When Mg$_{2}$Lu$_{3}$In in P$\bar{3}$m1 is calculated with HSE06, the DOS near E$_{F}$ (about ±0.4 eV) is 0.560 states/eV per atom and the maximum phonon frequency at Γ (simulation cell) is 230.3 cm⁻¹.
We ran r2SCAN+rVV10 on tetragonal MnNi2AuN in P4/mmm, tetragonal and found that its DOS near E$_{F}$ (about ±0.4 eV) is 0.532 states/eV per atom, its spin polarization near E$_{F}$ is -24.31 % and its maximum atom-resolved spin moment is 3.446 μB.
When In$_{3}$N$_{2}$P in P3m1 (+2% uniaxial strain along [11-20]) is calculated with r2SCAN, the DOS near E$_{F}$ (about ±0.4 eV) is 0.063 states/eV per atom, the energy difference ΔE with respect to the unstrained lattice is 2.472 meV atom⁻¹ and the axial stress under uniaxial loading (tensile positive) is 2.187 GPa.
We ran SCAN+rVV10 on Sr$_{3}$Ga$_{2}$Se$_{6}$ in I4/mmm and found that its DOS near E$_{F}$ (about ±0.4 eV) is 0.201 states/eV per atom.